Simulation summary

Task: estimate the PBE0-D3(BJ)//ωB97X-D3(BJ) result for the gas-phase ion-pair formation e⁻ + SbCl2(OiPr) → SbCl(OiPr)⁺ + Cl⁻ + e⁻ (remark: not checked against measurements).
Answer: thermochemical threshold energy at 0 K 7.47 eV

Q: What does CCSD(T)//ωB97X-D3(BJ) give for the gas-phase ion-pair formation e⁻ + Mo(NtBu)(OH) → Mo(NtBu)⁺ + OH⁻ + e⁻ (remark: not checked against measurements; some of this molecule's thresholds have a large triples correction)?
A: The thermochemical threshold energy at 0 K is 9.29 eV.